Computed values

Q: What does r2SCAN+rVV10 give for zinc and molybdenum co-doped tetragonal-phase ZrO2 (P42/nmc), at 6.25% and 6.25% of cation sites, respectively (stress-free, one quasi-random Zr28Zn2Mo2O64 cell) (remark: the tetragonal cell is distorted, and is tetragonal only on average; the cell is held, and may deform if free)?
A: The mean Born charge of zinc is 2.51 e, the mean Born charge of zirconium is 5.45 e, the mean Born charge of molybdenum is 5.93 e and the mean Born charge of oxygen is -2.65 e.